Task: estimate the PBEsol result for Fr2NbOF5 [I4mm] (-1.5% uniaxial strain along [100]).
Answer: theoretical bandgap energy 4.54 eV

Task: estimate the DD-r²SCANH result for NaCs2AsBr2Cl4 [I4/mmm].
Answer: theoretical bandgap energy 4.76 eV

Task: estimate the PBEsol result for Fr3CsBr4Cl4 [Amm2].
Answer: theoretical bandgap energy 2.55 eV

Task: estimate the PBEsol result for W4VZr [F-43m] (lattice parameters set to ZrNbW4 values).
Answer: theoretical bandgap energy 0.00 eV

Q: What does LDA give for PdGaIn4 [P4/mmm]?
A: The theoretical bandgap energy is 0.00 eV.

Q: What does GW (G0W0 from r²SCAN) give for InSbSSe2 [P3m1]?
A: The theoretical bandgap energy is 0.84 eV.

Q: What does PBEsol give for InHgSbSe [R3m] (lattice parameters set to HgInAsSe values)?
A: The theoretical bandgap energy is 0.00 eV.

Task: estimate the evGW@r²SCAN result for Ca2Sr2Rb3CsAs4 [Fmm2].
Answer: theoretical bandgap energy 2.28 eV

Task: estimate the r²SCANh result for WSrBa2O6 [R-3].
Answer: theoretical bandgap energy 4.21 eV

Q: What does HSE06 give for BGe2P [I-42d]?
A: The theoretical bandgap energy is 1.00 eV.

Q: What does HSE06 give for ZnSiAs2 (zinc silicon arsenide) [Pna21]?
A: The theoretical bandgap energy is 1.70 eV.
In experiments on ZnSiAs2 (chalcopyrite, I-42d), the band gap is 1.7 eV (298 K).

Task: estimate the HSE06 result for KZrPO5 [C2/c] (on the lattice of AgZrPO5).
Answer: theoretical bandgap energy 5.69 eV

Task: estimate the HSE06 result for GaSrN [P4/nmm] (-1% uniaxial strain parallel to [100]).
Answer: theoretical bandgap energy 0.00 eV

Task: estimate the HSE06 result for GaScAl2N4 [R3m].
Answer: theoretical bandgap energy 2.55 eV

Task: estimate the HISS result for ScSbMn2O6 [R3] (remark: not the ground state).
Answer: theoretical bandgap energy 4.58 eV

Q: What does SG4 give for InAuMg2Se4 [Cm]?
A: The theoretical bandgap energy is 0.00 eV.